Computed values

diamond-cubic germanium in No. 227, Au_Ge, at the measured lattice, charge -2, spin 1/2, about Cs symmetry, nucleus: Ge with 4 Ge at 2.43 to 2.46 Å, 6.12 Å from the atom with the most spin by HSE06 (remark: sensitive to the k-mesh; the isotropic part lacks core polarization) -> ⁷³Ge principal hyperfine coupling constant of smallest magnitude -6.70 MHz, ⁷³Ge principal hyperfine coupling constant of intermediate magnitude -6.73 MHz, germanium-73 hyperfine interaction along the principal axis of strongest coupling -9.50 MHz